Computed values

We ran HSE06 on r2SCAN+rVV10 geometries on a nonpolar o-phase (Pbcn) HfO₂ (011) film with 5 layers of metal ions and vacuum on both sides (bare slab, Miller indices for a 4.9 × 5.7 × 5.2 Å cell) (remark: not checked against measurements; it may have no barrier to the lower form; only metastable; the k-mesh can miss a band edge) and found that its electron affinity (from the bulk band edge, mean of both faces) is 1.08 eV.

When a free-standing ZrO₂ slab (parent phase: cubic Fm-3m, orientation: (100), cation layers: 2) (both faces clean, not allowed to lower its symmetry) is calculated with HSE06 on r2SCAN+rVV10 geometries (remark: not checked against measurements; keeps its phase only while its symmetry is held; the k-mesh can miss a band edge), the electron affinity (from the bulk band edge, mean of both faces) is 4.27 eV.

We ran r2SCAN+rVV10 on a free-standing (011) film of 8 cation layers cut from polar orthorhombic (Pca21) Hf0.5Zr0.5O2 (polar axis c, Hf and Zr in alternate planes, with 3 NH3 taken up on each face per 37 Å² cell) (remark: not checked against measurements; some molecules are loosely bound and turn easily; sensitive to the arrangement of H; the k-mesh can miss a band edge) and found that its electron affinity (from the bulk band edge, polarization's positive face) is 0.25 eV and its electron affinity (from the bulk band edge, polarization's negative face) is 1.18 eV.